First-principles data

compound	space group	system	functional	result
rhombohedral nickel telluride (NiTe)	R3m	-	r2SCAN	Ni–Te nearest-neighbor distance 2.55 angstrom
norrishite (KLiMn2Si4O12)	-	-	r2SCAN+U	EFG V_zz (K) 0.74 ×10²¹ V/m²; EFG asymmetry parameter η at the K site 0.65; modulus of the potassium nuclear quadrupole coupling e²Qq/h 1.08 MHz; frequency of the uppermost K NQR line 0.579 MHz; EFG V_zz (Li) 0.055 ×10²¹ V/m²; EFG asymmetry parameter η at the Li site 0.39
tetragonal intermetallic Mg4GaSn3	P4/mmm	-	r2SCAN	second-order elastic constant C11 73.9 GPa; second-order elastic constant C12 40.3 GPa; second-order elastic constant C13 36.8 GPa; second-order elastic constant C33 86.4 GPa; second-order elastic constant C44 11.3 GPa; second-order elastic constant C66 7.8 GPa
orthorhombic intermetallic Ca2RhCuSn4	Amm2	-	r2SCAN	real part of the dielectric function at 633 nm 1.3; imaginary dielectric function ε_2(633 nm) 16
tetragonal barium platinum indium germanide (BaPtIn2Ge)	I4mm	-	r2SCAN	⟨ε_2^inter⟩ (800–2500 nm) 19
tetragonal strontium gold tin antimonide (Sr2Au4SnSb3)	P-4m2	-	r2SCAN+rVV10	volume 25.2 A^3/atom
RuInSn2	Cmcm	119Sn Mössbauer spectrum	r2SCAN	isomer shift at Sn nuclei (CaSnO3 or SnO2 standard) 1.88 mm/s; quadrupole splitting (QS) at the Sn site -0.76 mm/s; EFG V_zz (Sn) 8.90 ×10²¹ V/m²; EFG asymmetry parameter η at the Sn site 0.40
hexagonal intermetallic CaPt4In6	P-6m2	-	r2SCAN	Im ε_inter at ħω = 3 eV 9.8; Im ε_inter at ħω = 5 eV 6.2
monoclinic lanthanum bismuth arsenide (La6BiAs5)	C2/m	-	r2SCAN+rVV10	second-order elastic constant C44 54.9 GPa; second-order elastic constant C55 55.0 GPa; second-order elastic constant C66 42.0 GPa; second-order elastic constant C15 -18.0 GPa; second-order elastic constant C25 18.2 GPa; second-order elastic constant C35 0.1 GPa
orthorhombic intermetallic Sc5ZrIn6	Immm	-	r2SCAN	second-order elastic constant C44 65.1 GPa; second-order elastic constant C55 36.9 GPa; second-order elastic constant C66 65.0 GPa
tetragonal CuFeTeO6	P4_2nm	-	r2SCAN+U	electron effective mass for density of states calculations 0.81 m_e; CB effective density of states at 300 K 1.8e+19 per cm³; energy offset of the next same-spin conduction band 0.00 eV; separation between E_c↑ and E_c↓ 1.64 eV; m_h* 2.2 m_e; density of states effective mass of holes 2.3 m_e
trigonal manganese titanium tungsten oxide (MnTiWO6)	P-31c	-	r2SCAN+U	basal-plane hole effective mass 2.9 m_e; hole effective mass along the c axis 7.5 m_e
triclinic copper palladium selenide (CuPdSe2)	P-1	-	r2SCAN	EFG V_zz (Cu) 2.60 ×10²¹ V/m²; EFG asymmetry parameter η at the Cu site 0.74; modulus of the copper nuclear quadrupole coupling e²Qq/h 13.8 MHz; frequency of the uppermost Cu NQR line 7.51 MHz
trigonal PdRhTeO6	P-31c	-	HSE06	calculated E_g^dir 0.74 eV
tetragonal lanthanum silver fluoride (LaAg5F8)	I-4m2	-	HSE06	calculated E_g^dir 2.90 eV; calculated energy gap including spin-orbit interaction 2.62 eV
ErYCu2O4	P-3m1	-	r2SCAN	mean atoms-in-molecules (AIM) basin volume for Er 13.0 Å3; mean atoms-in-molecules (AIM) basin volume for Y 12.6 Å3; mean atoms-in-molecules (AIM) basin volume for Cu 19.0 Å3; mean atoms-in-molecules (AIM) basin volume for O 14.2 Å3
RbICl2	R-3m	-	r2SCAN+rVV10 shifted to the HSE06 gap	n_∞ 1.93; high-frequency dielectric constant ε_∞ 3.73; optical constant n at 589 nm 2.00; birefringence in the long-wavelength limit 0.667; Δn at 589 nm 0.781; direct-transition absorption onset at α = 1 × 10⁴ cm⁻¹ 3.50 eV
tetragonal copper zinc silicide (Cu7ZnSi2)	I4/mmm	-	r2SCAN	calculated E_g 0.00 eV
monoclinic potassium sodium nitride (KNaN)	C2/m	-	r2SCAN+rVV10	enthalpy of formation -0.10 eV atom⁻¹
orthorhombic intermetallic Cu5Zn7In	Imm2	-	r2SCAN	real part of the dielectric function at 633 nm -33; imaginary dielectric function ε_2(633 nm) 26
rhombohedral sodium strontium indium chloride (NaSr2InCl6)	R3	-	HSE06	calculated E_g^dir 4.40 eV; calculated energy gap including spin-orbit interaction 4.38 eV
KCaInSe3	Cmcm	-	r2SCAN+rVV10	Se 4p-band center vs. VBM (occupied states) -1.52 eV
monoclinic Pd8SiBi2	C2/m	-	r2SCAN	N(E_F) with SOC 0.38 per eV per atom
tetragonal titanium copper hydride (Ti2CuH2)	I4/mmm	-	r2SCAN	Ti 3d PDOS per atom integrated over occupied states 3.0; normalized first moment of the occupied Ti 3d projected density of states about E_F -2.28 eV; Cu 3d PDOS per atom integrated over occupied states 9.6; normalized first moment of the occupied Cu 3d projected density of states about E_F -3.45 eV; H 1s PDOS per atom integrated over occupied states 1.2; normalized first moment of the occupied H 1s projected density of states about E_F -6.57 eV